First-principles data

A15 V3Sn [Pm-3n], Cr substituting for Sn, 1 in 8 by r2SCAN+rVV10 => DOS near EF (about ±0.4 eV) 1.162 states/eV per atom
Ti2MoC2Si [P63mc] by HSE06 => DOS near EF (about ±0.4 eV) 0.251 states/eV per atom
Y3CuAl3Ge2 [P31m], neutral V_Y, 27-site supercell by LDA => DOS near EF (about ±0.4 eV) 0.419 states/eV per atom
ZrTi3V8 [P3m1], Mg substituting for Ti (next to 1 Ti, 12 V and 3 Zr), 1 in 9 by HSE06 => DOS near EF (about ±0.4 eV) 0.894 states/eV per atom
β-W-type Nb3In, Mn_Nb, 1-in-24 replacement by PBEsol => DOS near EF (about ±0.4 eV) 1.210 states/eV per atom, spin polarization near the Fermi level -5.88 %, cell spin magnetic moment 3.279 μ_B, largest atomic spin magnetic moment 2.971 μ_B
Nb4AlC2 [Cmcm] by PBEsol (remark: doubtful: it relaxed to a cell whose proportions differ from the given one's by over 8%) => DOS near EF (about ±0.4 eV) 0.427 states/eV per atom
Sr2LaCu9 [C2/m], neutral V_Cu (site 3 of 3), 36-site supercell by HSE06 => DOS near EF (about ±0.4 eV) 0.421 states/eV per atom
TiNb7Al4C4 [P3m1], Ge_C (site 2 of 4), x_Ge = 6.25% by HISS => DOS near EF (about ±0.4 eV) 0.275 states/eV per atom
Mg3Ni4P4 [C2/m], Cu substituting for Ni, 1 in 12 by HSE06 => DOS near EF (about ±0.4 eV) 0.259 states/eV per atom
Ta2WV3C6 [C2/m], neutral Ta-on-V antisite (site 2 of 2), 24-atom cell by PBEsol => DOS near EF (about ±0.4 eV) 0.418 states/eV per atom
Ti2GaN [P63/mmc], Pb substituting for Ti, 6.25% Pb by r2SCAN+rVV10+SOC => DOS near EF (about ±0.4 eV) 0.424 states/eV per atom
AlGe13C2 [Cm], closely spaced dopants by r2SCAN => DOS near EF (about ±0.4 eV) 0.131 states/eV per atom, energy change ΔE on forming the pair from isolated defects 0.875 eV